Computed values

amorphous In-Ga-Zn-O (In:Ga:Zn = 1:4:1), Ga atom (neighbours O at 1.78, 1.81 and 1.87 Å; nearest metal Ga at 2.90 Å; 1.55 Å from the defect) at an O vacancy (charge +1; the missing O was bonded to 1 In and 2 Ga; nearest metals Ga at 1.5 Å, Ga at 1.8 Å, In at 2.2 Å, Ga at 3.4 Å and In at 3.4 Å) / LAK on r²SCAN geometries (remark: a learned potential made the glass; this form is never the stable one in HSE06) / local s spin magnetization inside the PAW sphere 0.041 electrons / p-projected spin density integrated over the atomic PAW sphere 0.070 electrons / spin-up minus spin-down d occupation in the atom's PAW sphere 0.018 electrons
(OH + H)/Si(100)-(2×1) (one pair per dimer, all OH on one side of the row), C atom (in C2H4O; bonded to 3 H and C) of reacted MeCHO (inserted into a surface Si-Si bond), surface concentration Γ = 0.85 nm⁻² / HSE06 ΔSCF on r²SCAN+rVV10 geometries (remark: not checked against measurements; other products may be lower) / core-level C 1s binding-energy shift (relative to C bonded to 3 H and C in gaseous MeCHO) -2.12 eV
amorphous In-Ga-Zn-O (In:Ga:Zn = 2:1:3), O atom (neighbours Zn at 1.92 Å (which has 4 O), Ga at 2.02 Å (5 O), In at 2.26 Å (5 O), In at 2.37 Å (5 O); 2.54 Å from the defect) at an O vacancy (charge +1; the missing O was bonded to 2 In and 2 Zn; nearest metals In at 1.8 Å, Zn at 1.8 Å, Zn at 2.4 Å, In at 2.4 Å and Zn at 3.7 Å) / LAK on r²SCAN geometries (remark: a learned potential made the glass; it may ionize in a larger cell; this form is never the stable one in HSE06) / local s spin magnetization inside the PAW sphere 0.005 electrons / p-projected spin density integrated over the atomic PAW sphere 0.062 electrons
gaseous SiHBr, name: bromosilylene / ωB97M-V//ωB97X-D3(BJ) (remark: not checked against measurements) / vertical electron affinity 1.01 eV / adiabatic electron affinity (EA_a) 1.19 eV / vertical electron detachment energy of the anion 1.33 eV
single layer of SnS-type SnTe, ε_biaxial = -1%, optimised from a polar initial guess / DFT (LDA) (remark: not checked against measurements; it has no polar well) / valence-band maximum (VBM) vs. vacuum above the slab -3.962 eV / conduction band edge with respect to the vacuum level above the slab -3.526 eV
GaN capped with SiO2 on its polar surfaces, O atom (bonded to 3 Si at 1.75 to 1.82 Å; 4.6 Å from the defect's centre; 4.4 Å into the amorphous SiO2 from the interface at the Ga face (0001) of GaN) at an O vacancy (charge +2; 3.6 Å into the amorphous SiO2 from the interface at the Ga face (0001) of GaN) in a stack / HSE06 ΔSCF (remark: atoms' shifts narrowly missed their lab check; one small model of the interface; atoms move off their sites) / O 1s core-level shift with respect to the mean binding energy in the interior of a-SiO2 without the defect 2.88 eV
CH3O adsorbed on Co/Si-terminated CoSi2(110) / r²SCAN+rVV10//rev-vdW-DF2 (remark: the same calculation in rev-vdW-DF2 missed its lab check) / ΔEf (vs. CH4(g), H2O(g), H2(g)) -0.16 eV
homogeneous gas reaction in which ReCl5 and Si2H6 swap ligands to yield ReHCl4 and SiH3SiH2Cl / ωB97X-D3(BJ) / standard entropy of activation at 298 K (p° = 1 bar) on the triplet surface with respect to infinitely separated reactants -158.9 J/(mol K) / ΔE_ZPE (triplet TS minus separated reactants) 6.0 kJ/mol
tetragonal polymorph of Hf0.5Zr0.5O2 (P42/nmc) with silicon replacing 6.25% of the host cations, Hf15Zr15Si2O64 SQS supercell, one configuration, matched to the polar phase's (001) plane at +2% biaxial strain, own lowest-energy orientation / r²SCAN+rVV10 (remark: the tetragonal cell is distorted, and is tetragonal only on average) / ECN(O) 2.9 / average bond length of O 2.072 Å
pair of neutral V and Lu atoms in vacuum, b = 0 trajectory on the lowest electronic state found, as a function of relative translational energy / scalar-relativistic Hartree-Fock (remark: not checked against measurements) / r_min at 3 eV 2.007 Å / r_min at 10 eV 1.646 Å / r_min at 30 eV 1.355 Å / r_min at 100 eV 1.063 Å / r_min at 300 eV 0.836 Å / r_min at 1000 eV 0.616 Å
α-cristobalite SiO2 (101) with silanol number αOH = 4.9 nm⁻² (single silanols), surface O atom (bonded to H and Si, and to Zr of the adsorbate; level with the adsorbate-free surface's top heavy atom) beside the adsorbed product of the step O-Zr(C5H5)(NMe2)2* + H → O-Zr(C5H5)(NMe2)* + HNMe2 (earlier: ZrCp(NMe2)3 binds at O-H and loses NMe2 as HNMe2), surface concentration Γ = 0.61 nm⁻² / r²SCAN+rVV10 (remark: the product may have lower forms) / oxygen–hydrogen bond length 0.97 Å / oxygen–silicon bond length 1.67 Å / distance from surface O to the bonded Zr atom of the adsorbate 2.41 Å
the product complex of the gas-phase protolysis InF3 + HI → InF2I + HF, singlet / ωB97X-D3(BJ) / ΔS with respect to the free reactants at 298 K and 1 bar -122.1 J/(mol K) / r(F–H) for the extra bond linking the two reactants 1.53 Å / F-H MBO (additional reactant–reactant bond) 0.16 / overall charge on the first reactant's atoms by Hirshfeld (stockholder) partitioning -0.10 e
InAl7N8 [Cm], point defect B_N, ordered-alloy cell, site 2a, Al coordination number 4, mean interatomic distance to these Al atoms 1.94 Å / DD-RSH-CAM / nearest-neighbor B-N distance (charge state +4) 1.48 Å / magnitude of the B displacement from its lattice site for defect charge +4 1.89 Å / nearest-neighbor B-Al distance (charge state +1) 2.20 Å / magnitude of the B displacement from its lattice site for defect charge +1 0.07 Å / nearest-neighbor B-Al distance (charge state 0) 2.11 Å / magnitude of the B displacement from its lattice site for defect charge 0 0.01 Å
amorphous In-Ga-Zn-O (In:Ga:Zn = 3:1:1), O atom (neighbours Ga at 1.82 Å (which has 4 O), In at 2.07 Å (5 O), In at 2.09 Å (6 O)), undefected host, quenched structure no. 4, broadening width 1 eV, energies corrected to reproduce the experimental peak in ZnO / LAK with a full core hole on r²SCAN geometries (remark: not checked against measurements; a learned potential made the glass) / O K-edge absorption intensity at the top of peak 1 of 4 (as a cross section) 1.02 Mb / cross section at the 2nd of 4 maxima in the O K-edge NEXAFS 0.78 Mb / oxygen K-edge X-ray absorption cross section at peak 3 of 4 0.63 Mb / σ_peak (O K-edge, peak 4 of 4) 0.40 Mb
uncovered Cu(111) compared with a SiOCH surrogate, methylated amorphous SiO2 carrying 2.8 Si-bound CH3 and 1.4 OH per nm², initial uptake of tricarbonyl(2,3-dimethylbutadiene)ruthenium after the inhibitor pyridine (100 Pa; a full layer wherever it stays), partial pressure of the precursor: 10 Pa / transition-state theory on r²SCAN+rVV10 (no better than guessing on published processes) (remark: this method missed its lab check on sticking probabilities; first steps on ideal surfaces, not a film's selectivity; one patch of a glass that a learned potential made; the slab may have a lower form; this approach missed its lab check on selectivity; uptake on Cu(111) may be too low; uptake on SiOCH may be too low) / log10 of the uptake selectivity for Cu(111) over SiOCH (ratio of rates) at 150 °C -26.8
gaseous WO(OMe), name: methoxooxotungsten / r²SCAN-D4//ωB97X-D3(BJ) (remark: the doublet is spin-contaminated, so the true gap may differ much) / electronic energy difference E(doublet) − E(quartet) 0.26 eV